Calculated properties

| Formula | Space group | Case | Method | Remark | Result |
|---|---|---|---|---|---|
| Hf6NO | R-3 | - | DFT-HSE06 | - | DOS within ~0.4 eV of E_F 0.342 states/eV per atom |
| tetragonal CuPdPtFe | I-4m2 | neutral copper on the iron site, supercell of 32 atoms | r²SCAN+rVV10 | - | DOS within ~0.4 eV of E_F 0.420 states/eV per atom; spin polarisation in the vicinity of the Fermi level -39.32 %; total spin moment per cell 28.65 μ_B; highest spin magnetic moment among all atomic sites 3.486 μ_B |
| trigonal Mo2WTaN4 | P-3m1 | neutral tantalum vacancy, supercell of 32 atoms | DFT-r2SCAN | - | DOS within ~0.4 eV of E_F 0.367 states/eV per atom |
| triclinic Bi2Pd5 | P-1 | neutral native palladium interstitial, supercell of 28 atoms | DFT-PBEsol | - | DOS within ~0.4 eV of E_F 0.514 states/eV per atom |
| hexagonal ZnTi2N | P63/mmc | substitutional ruthenium impurity at the zinc site, 1 out of 8 | DFT-PBEsol | - | DOS within ~0.4 eV of E_F 0.623 states/eV per atom |
| hexagonal In3Ag2Au3 | P63/mcm | substitutional nickel impurity at the silver site, 1 out of 8 | BEEF-vdW | - | DOS within ~0.4 eV of E_F 0.322 states/eV per atom |
| hexagonal Sc3C2Sb | P63/mmc | substitutional tungsten impurity at the scandium site (3-fold site), 1 out of 18 | r²SCAN-L | doubtful: the cells may differ in a second way, such as a distortion that only some of them made, so their differences needn't come from the stated change | DOS within ~0.4 eV of E_F 0.345 states/eV per atom |
| NbRh5Si | P4/mmm | - | r²SCAN+SOC | - | DOS within ~0.4 eV of E_F 0.683 states/eV per atom |